## a single Pd adatom on W(211)
RPBE results
remark: the same calculation in r2SCAN+rVV10 missed its lab check on barriers
hopping diffusion barrier in the easiest direction: 0.276 eV
hopping diffusion barrier in the second easiest direction: 0.813 eV

## a single Mo adatom on Mo(110) with Ta in a quarter of its top layer
DFT-PBEsol results
remark: not checked against measurements; the added element's arrangement is assumed
hopping diffusion barrier in the easiest direction: 1.132 eV

## single Ru adatom on Co(0001) with Mo in a quarter of its top layer
RPBE results
remark: not checked against measurements; functionals disagree on its spin; the added element's arrangement is assumed
hopping diffusion barrier in the easiest direction: 0.209 eV

## a single Mo adatom on Ta(110) with Sb in a quarter of its top layer
RPBE results
remark: not checked against measurements; the adatom is metastable, as it's lower once it enters or rearranges the surface; it may sink or react before it hops; the adatom is partly embedded, or the surface buckles under it; the added element's arrangement is assumed
hopping diffusion barrier in the easiest direction: 1.136 eV
barrier for exchange with a surface atom: 0.502 eV

## Mo/Cu(110) (single adatom, 1.5% biaxial compression)
RPBE results
remark: not checked against measurements; the adatom is metastable, as it's lower once it enters or rearranges the surface; functionals disagree on its spin
hopping diffusion barrier in the easiest direction: 0.143 eV
hopping diffusion barrier in the second easiest direction: 1.209 eV
barrier for exchange with a surface atom: 0.114 eV

## single Co adatom on Mo(1 ML, pseudomorphic)/Ru(0001)
RPBE results
remark: not checked against measurements; functionals disagree on its spin; the added element's arrangement is assumed
hopping diffusion barrier in the easiest direction: 0.227 eV

## ruthenium adatom on rhodium (110)
r2SCAN+rVV10 results
remark: this method missed its lab check on barriers; functionals disagree on its spin; the slab's magnetism may be an artefact
hopping diffusion barrier in the easiest direction: 0.642 eV
hopping diffusion barrier in the second easiest direction: 1.672 eV
barrier for exchange with a surface atom: 0.763 eV

## a single Al adatom on Al(111) with In in a quarter of its top layer
RPBE results
remark: not checked against measurements; the added element's arrangement is assumed
hopping diffusion barrier in the easiest direction: 0.498 eV
barrier for exchange with a surface atom: 0.528 eV

## isolated Al adatom on Cl-terminated Si(100)-(2×1) (one Cl per dimer atom)
HSE06//r2SCAN+rVV10 results
remark: the same calculation in r2SCAN+rVV10 missed its lab check on barriers; a lower site between the capping atoms may have been missed; may depend on the cell and k-mesh
hopping diffusion barrier in the easiest direction: 0.274 eV

## copper adatom on iridium (111)
RPBE results
remark: the same calculation in r2SCAN+rVV10 missed its lab check on barriers
hopping diffusion barrier in the easiest direction: 0.135 eV